First-principles data

[DFT (r2SCAN)] Sr2CaPd4As3 (P-4m2): CIE L* = 69, CIELAB red-green coordinate a* = 6, CIELAB b* = 0.00, chroma in the CIE L*a*b* colour space = 6